Simulation summary

When Ba2MnP2O8 (C2/m) (+1.6% biaxial strain in the (001) plane, other dimensions held) is calculated with DFT (r2SCAN), the electron band mass is 1.24 m0. We ran MACE-MPA-0 (machine-learned potential) on Ni5PdGe3 (Amm2) (remark: doubtful: it relaxed to a cell whose proportions differ from the given one's by over 8%) and found that its average volume per atom is 13 A^3/atom. We ran r²SCANh on Na2SnBrI3 (I4mm) and found that its calculated E$_{gap}$ is 1.6 eV. We ran Stillinger-Weber (force field) on HgCd2S2Se (R3m) and found that its G$_{VRH}$ is 32.13 GPa, its E$_{VRH}$ is 81.51 GPa, its c$_{11}$ is 103.4 GPa, its c$_{12}$ is 36.80 GPa, its c$_{13}$ is 34.40 GPa and its c$_{33}$ is 109.6 GPa. We ran DFT (PBEsol) on 413 MAX phase Ti$_{4}$AlN$_{3}$ (shear strain of +3.6% between the [1$\bar{1}$00] and [11$\bar{2}$0] directions) and found that its E$_{strained}$ − E$_{unstrained}$ is 6.812 meV atom⁻¹ and its shear stress is 5.479 GPa. We ran DFT (PBEsol) on VRuPd$_{2}$ (P4/mmm) (keeping the VRuCo$_{2}$ lattice) and found that its electronic DOS in a window of about ±0.2 eV centered on the Fermi energy is 0.711 states/eV per atom, its avg. Fermi velocity v$_{F}$ is 3.722 10⁵ m/s, its G$_{VRH}$ is 235.8 GPa, its E$_{VRH}$ is 622.2 GPa, its c$_{11}$ is 758.2 GPa and its c$_{12}$ is 462.2 GPa. When Sb2As2Se3Te3 (R3m) is calculated with MACE-MPA-0+D3(BJ) (machine-learned potential), the E$_{form}$ is -0.1 eV atom⁻¹. We ran mBEEF on Sn$_{4}$S$_{4}$Se$_{3}$Te (P3m1) and found that its electronic DOS in a window of about ±0.4 eV centered on the Fermi energy is 0.165 states/eV per atom. When Ga$_{4}$Al$_{4}$P$_{5}$As$_{3}$ (Pmm2) is calculated with mBJ, the hole effective mass (harmonic mean over directions) is 0.333 m0 and the median optical transition energy E$_{med}$ is 5.131 eV. When TiRu$_{5}$Al$_{4}$ (P4/mmm) (pressurized to 5 GPa) is calculated with PET-OMat-S (machine-learned potential), the average volume per atom is 13 A^3/atom. When Tl$_{2}$MnF$_{6}$ (P$\bar{3}$m1) is calculated with DFT (r2SCAN), the c$_{33}$ is 39.14 GPa, the c$_{44}$ is 10.43 GPa, the largest single-site spin moment (m$_{max}$) is 2.576 μB, the Poisson's ratio (Hill) is 0.355, the longitudinal sound velocity v$_{l}$ (polycrystalline) is 2.620 km/s and the transverse sound velocity v$_{t}$ of the polycrystalline aggregate is 1.241 km/s. We ran DFT (PBEsol) on Cs$_{2}$H$_{2}$Te (C2/c) (+2% biaxial strain in (010), no Poisson relaxation) and found that its electron band mass is 0.55 m0. We ran DFT (PBEsol) on Ti2Ni4AlGa (P4/mmm) and found that its electronic DOS in a window of about ±0.2 eV centered on the Fermi energy is 0.912 states/eV per atom, its G$_{VRH}$ is 51.53 GPa, its E$_{VRH}$ is 140.8 GPa, its c$_{11}$ is 283.5 GPa, its c$_{12}$ is 92.79 GPa and its c$_{13}$ is 163.2 GPa. When Ge8H19AlCl2N2 (P21, monoclinic) is calculated with HSE06+D3, the D$_{calc}$ is 2.339 g/cm^3, the ⟨d$_{NN}$⟩ is 1.605 Å, the cell parameter a is 8.947 Å, the cell parameter along the b axis is 10.74 Å, the lattice parameter c is 11.42 Å and the conventional-cell β is 110.0 degrees. When Er$_{3}$Gd$_{2}$Si$_{3}$C (P6$_{3}$/mcm) is calculated with PBE+U, the cell parameter a is 8.456 Å and the lattice parameter c is 6.417 Å. We ran DFT (PBEsol) on Sn$_{3}$SeTe$_{2}$ (Immm) and found that its average volume per atom is 29 A^3/atom. When C$_{8}$H$_{10}$P$_{2}$ (P2$_{1}$/c) (pressurized to 2 GPa) is calculated with r²SCAN+D3(BJ)-ATM (remark: doubtful), the electron band mass is 1.60 m0. When BaSrRhH$_{5}$ (Imm2) (uniaxial strain ∥ [100]: -1.2%) is calculated with DFT (LDA), the calculated E$_{gap}$ is 0.5 eV. We ran SevenNet-l3i5 (machine-learned potential) on NaLi$_{2}$WF$_{6}$ (R$\bar{3}$) and found that its c$_{44}$ is 11.47 GPa, its Poisson's ratio (Hill) is 0.343, its longitudinal sound velocity v$_{l}$ (polycrystalline) is 3.705 km/s, its transverse sound velocity v$_{t}$ of the polycrystalline aggregate is 1.811 km/s and its θ$_{D}$ from elastic constants is 257.7 K. When Au$_{2}$ScInS$_{4}$ (P222$_{1}$) is calculated with DFT (LDA) (remark: doubtful: it includes the strain energy of another functional's geometry), the E$_{form}$ is -0.7 eV atom⁻¹. When CO$_{2}$ (Fm$\bar{3}$m) (pressurized to 6 GPa) is calculated with hybrid DFT (HSE06) (remark: doubtful: it includes the strain energy of another functional's geometry), the ΔH relative to Cmce is 4058 meV atom⁻¹. When In$_{2}$Sc$_{3}$Ga$_{2}$N$_{7}$ (I4mm) is calculated with DFT (r2SCAN), the E$_{form}$ is -0.9 eV atom⁻¹. We ran PBEsol+D3(BJ) on O (C2/m) (remark: doubtful) and found that its hole effective mass (harmonic mean over directions) is 2.031 m0. We ran hybrid DFT (HSE06) on Sc$_{2}$OsPd (P4/mmm) and found that its E$_{form}$ is -0.9 eV atom⁻¹. We ran r²SCAN+D3(BJ) on tetradymite-type Sb$_{2}$SeTe$_{2}$ ((11$\bar{2}$0) biaxial strain, ε = -1%) and found that its E$_{strained}$ − E$_{unstrained}$ is 1.423 meV atom⁻¹ and its mean in-plane stress σ$_{∥}$ (positive = tensile) is -0.735 GPa. When EuZnIn (Imm2) ((001) biaxial strain, ε = +1.6%) is calculated with DFT (PBEsol), the average volume per atom is 24 A^3/atom. When HfSnPtSe$_{6}$ (P3m1) is calculated with r²SCAN+D3(BJ), the average volume per atom is 24 A^3/atom. When ScNiC$_{2}$ (P4/nmm) is calculated with DFT (PBEsol), the bulk elastic modulus is 201 GPa. When ScMnFe$_{2}$C (P4/mmm) is calculated with OFR2, the average volume per atom is 11 A^3/atom. We ran optB88-vdW on Ta$_{3}$WTi$_{2}$C$_{6}$ (P$\bar{3}$m1) (uniaxial strain ∥ [11$\bar{2}$0]: +0.5%) and found that its calculated E$_{gap}$ is 0.0 eV. When HfZr$_{3}$Si$_{2}$C$_{6}$ (P3m1) is calculated with DFT (PBEsol), the average volume per atom is 14 A^3/atom. We ran OFR2 on La$_{2}$Pt$_{2}$Pd$_{4}$B (I4/mmm) and found that its electronic DOS in a window of about ±0.2 eV centered on the Fermi energy is 0.436 states/eV per atom.